DFT results

rVV10 gives RuF2I2 in Cmmm, no. 65 (remark: not the ground state) a formation energy per atom of -1.2 eV per atom. LDA predicts that MnCd3Te4 in R3m, no. 160 (spins ferromagnetic) (remark: doubtful: it includes the strain energy of another functional's geometry) has a formation energy per atom of -0.1 eV per atom. LDA predicts that In2AlAs3 in Cmcm (remark: doubtful: it includes the strain energy of another functional's geometry) has a formation energy per atom of -0.1 eV per atom. PBEsol gives AlNiPdHf in F-43m, no. 216 a formation energy per atom of -0.7 eV per atom. r2SCAN predicts that C10H8As3O6Ta in C2 (remark: doubtful: it includes the strain energy of another functional's geometry) has a formation energy per atom of -0.3 eV per atom. PBEsol predicts that In5Ga3Te8 in Pm has a formation energy per atom of -0.2 eV per atom. MACE-MPA-0+D3(BJ) (machine-learned potential) predicts that Rh3Li2NaSe6 in R-3, no. 148 has a formation energy per atom of -0.7 eV per atom. r2SCAN predicts that Al2Np in Fd-3m, no. 227 has a formation energy per atom of -0.4 eV per atom. PBEsol predicts that Cr2ZrB4 in Immm, no. 71 has a formation energy per atom of -0.6 eV per atom. vdW-DF2 predicts that CoCa2O3 in Immm, no. 71 (remark: doubtful: it includes the strain energy of another functional's geometry) has a formation energy per atom of -2.6 eV per atom. r2SCAN predicts that Sn2Mg2PAs3 in Cc, no. 9 has a formation energy per atom of -0.4 eV per atom. PET-OMat-S (machine-learned potential) predicts that LiNi2Co in P4/mmm, no. 123 has a formation energy per atom of 0.0 eV per atom. r2SCAN+D3(BJ) predicts that Hf2S3Se in Pm, no. 6 has a formation energy per atom of -1.8 eV per atom. r2SCAN predicts that TaWO5 in C2/c has a formation energy per atom of -2.6 eV per atom. r2SCAN+D3(BJ) gives LuInCl2Br4 in C2 a formation energy per atom of -1.8 eV per atom. LDA predicts that PtNiF2 in R-3m (remark: doubtful: it includes the strain energy of another functional's geometry) has a formation energy per atom of -0.8 eV per atom.